Simulation summary

transition-state theory on optB88-vdW//r²SCAN+rVV10 gives the reaction CoCp2 → Co(C5H5)* + C5H5* (CoCp2 = bis(cyclopentadienyl)cobalt) on a-HfO₂ with an OH site density of 6.7 sites/nm² (1.19 nm² cell, gas at 10 Pa) (remark: r2SCAN+rVV10 missed its lab check on sticking probabilities; a lower path may exist; a spin crossing wasn't calculated; a structure isn't fully relaxed; its electronic state is in doubt; one patch of a glass that a learned potential made; the path was followed in a higher electronic state; the product can fall back, so it assumes a further step that takes 1 s; the saddle covers only part of the step; with estimated vibrations) a log10 of net reaction events per site per second at 150 °C, disregarding competing reactions of -21.6, a log10 of net reaction events per site per second at 250 °C, disregarding competing reactions of -19.9, a log10 of net reaction events per site per second at 350 °C, disregarding competing reactions of -18.9 and a log10 of net reaction events per site per second at 450 °C, disregarding competing reactions of -18.1.